Simulation summary

## gallium lead antimonide (GaPb₂Sb) (I-42d, no. 122)
GGA-PBEsol results
mass per unit volume: 7.18 g/cm3
E_hull (compound itself excluded from the hull): 257 meV/atom
density of states at the Fermi energy: 0.16 per eV per atom

## ZrTa2C3 (P-3m1)
r²SCAN results
elongation of the Wulff shape: 1
flatness of the Wulff polyhedron: 1
surface area fraction of the dominant form on the equilibrium crystal shape: 100 %
area-weighted mean surface energy from the Wulff construction: 1.73 J/m2
nanoparticle formation energy (size 5 nm): -0.640 eV atom⁻¹
equilibrium crystal shape (ECS) sphericity Ψ: 0.81

## trirutile Cr₂WO₆, double counting: following, kelvin: 600
r2SCAN+DMFT at 600 K results
relative DMFT spectral weight of the magnetic ions at the poorer gap edge (taken as 0 for no gap or a gap set by a wide band): 27 %

## K₂SiTe₅ (I4/mcm, no. 140)
r²SCAN results
ΔE_f: -0.60 eV atom⁻¹

## scandium indium sulfide (ScInS₃) (Cmc2₁, no. 36)
r2SCAN+rVV10 results
lowest energy change on exchanging the positions of two dissimilar atoms: 0.76 eV

## calcium gallium selenide (CaGa₂Se₄) (P-3m1, no. 164)
r2SCAN+rVV10 results
mass per unit volume: 4.56 g/cm3
E_hull (compound itself excluded from the hull): 91 meV/atom
E_coh per atom: 3.81 eV atom⁻¹
expt.: CaGa2Se4 (BaIn2Se4 type, Fddd): density = 4.68 g/cm³ (directly measured density)

## Sr₆BiFe(BO₃)₆ (R-3, no. 148)
r²SCAN results
ΔE_f: -2.80 eV atom⁻¹

## CaBiSe₂F (P4/nmm, no. 129)
HSE06+D3 results
ΔE_f: -1.87 eV atom⁻¹

## lanthanum gallium titanium oxide (La₂₄GaTi₇O₄₈) (Cm, no. 8)
HSE results
computed energy gap: 1.22 eV

## strontium cadmium oxide (Sr₂CdO₃) (Immm, no. 71)
HSE results
computed energy gap: 3.23 eV

## Y3ScO6 (Ia-3)
HSE results
net magnetization: 0.00 Bohr magnetons per atom

## Zr₃Mn₂Ga₆ intermetallic (Pmmn, no. 59), Hᵢ
r²SCAN results
binding energy of an extra hydrogen atom to the host lattice: -0.04 eV
effective volume of one added hydrogen atom: 1.3 Å³
change in total magnetization of the cell upon insertion of one H atom: 0.07 μ_B